First-principles data

With r²SCAN, we obtain for NbMn$_{4}$Al in F$\bar{4}$3m, cubic a bulk modulus of 115 GPa.
Calculations on Co5Al in Cmmm with r²SCAN yield a bulk modulus of 188 GPa.
Calculations on La$_{5}$Ge$_{2}$Sb$_{2}$ in Cmce, orthorhombic with r2SCAN+rVV10 yield a bulk modulus of 43 GPa.
Calculations on LiTlHPO$_{3}$ in C2, monoclinic with r2SCAN+rVV10 yield a bulk modulus of 30 GPa.
With r²SCAN, we obtain for La$_{2}$NiIrB$_{2}$N$_{2}$ in P$\bar{4}$m2, tetragonal a bulk modulus of 179 GPa.
With r²SCAN, we obtain for Sc$_{4}$Mg$_{3}$In in R$\bar{3}$m, rhombohedral a bulk modulus of 58 GPa.
With r2SCAN+rVV10, we obtain for orthorhombic BaSrMgTe₃ in Pnma, no. 62 a bulk modulus of 33 GPa.
Calculations on YMgPd$_{2}$As$_{2}$ in P6$_{3}$/mmc, hexagonal with r²SCAN yield a bulk modulus of 103 GPa.